Calculated properties

| crystal | case | theory | remark | result |
|---|---|---|---|---|
| hydroxylated m-ZrO2(-111) at a bridging OH coverage of 4.5 nm⁻² | C atom (bonded to 2 F and 2 C; one of 4 alike) of intact adsorbed octafluorocyclobutane, areal coverage of 0.75 per square nanometer | r2SCAN ΔSCF on r2SCAN+rVV10 geometries | its lab check passed, but had no case like this | core-level C 1s binding energy (from the vacuum level of the adsorbate-free surface, calibrated to one measured line) 296.52 eV |
| hydroxylated (0001) surface of wurtzite ZnO with 5.6 bridging OH groups per nm² | C atom (in C4H10Al; bonded to 3 H and C; 4.0 Å above the adsorbate-free surface's top heavy atom) of reacted AlEt3 (split into C4H10Al (on O) and C2H5 (on Zn)), areal coverage of 0.92 per square nanometer | PBEsol ΔSCF on r2SCAN+rVV10 geometries | its lab check passed, but had no case like this; the slab has an unscreened polarization field; the slab's own field lowers the top's lines by roughly 0.2 eV against the substrate's; other products may be lower | core-level C 1s binding energy (from the vacuum level of the adsorbate-free surface, calibrated to one measured line) 288.03 eV |
| (101) surface of α-cristobalite SiO2 with a single-silanol density of 4.9 nm⁻² | C atom (in C7H9Mn; bonded to 2 H and 2 C) of the adsorbed product of the step O-H* + Mn(EtCp)2 → O-Mn(EtCp)* + EtCpH, areal coverage of 0.61 per square nanometer | r2SCAN ΔSCF on r2SCAN+rVV10 geometries | its lab check passed, but had no case like this; the product may have lower forms | core-level C 1s binding energy (from the vacuum level of the adsorbate-free surface, calibrated to one measured line) 290.07 eV |
| bare Mo(110) | C atom (bonded to 4 C; one of 2 alike) of intact adsorbed 2,2,6,6-tetramethyl-3,5-heptanedione (enol), coverage 0.65 per nm² | RPBE ΔSCF on r2SCAN+rVV10 geometries | its lab check passed, but had no case like this | core-level C 1s binding energy (from the Fermi level, calibrated to one measured line) 285.49 eV |